Computed values

We ran MACE-MPA-0 (machine-learned potential) on Ba₂SrMgSe₄ (P2/m) and found that its average volume per atom is 31.4 Å³ per atom.
When Ca₆SeTeS₄ (C2) is calculated with DFT-HSE06, the average volume per atom is 25.2 Å³ per atom.
When MgZnO₂ (P4/mmm) (superlattice period 3 + 3) is calculated with DFT-PBEsol, the average volume per atom is 9.5 Å³ per atom.
We ran DFT-HSE06 on MgCdSc₄O₂ (R3̄m) (superlattice period 1 + 1) and found that its average volume per atom is 16.9 Å³ per atom.